DFT results

Q: What does GGA-PBEsol give for Sr3VPO8 (No. 160)?
A: The bulk modulus K is 92 GPa.

Task: estimate the GAM result for Ga6P2AsSb3 (No. 156).
Answer: bulk modulus K 49 GPa